hybrid DFT (HSE06) run on diindium pentatelluride(I) finished: calculated E_g (direct) = 1.65 eV
hybrid DFT (HSE06) run on ordered K0.5Li0.5F (#61) finished: calculated E_g (direct) = 8.87 eV
HSE06+D3 run on AgHg2Te2I (#8) finished: calculated E_g (direct) = 0.66 eV, crystallographic density D_x = 7.30 g/cm^3, signed distance to the hull of all other phases (positive above) = 32 meV per atom
DFT (r2SCAN) run on cesium lithium tungstate (#82) finished: calculated E_g (direct) = 5.32 eV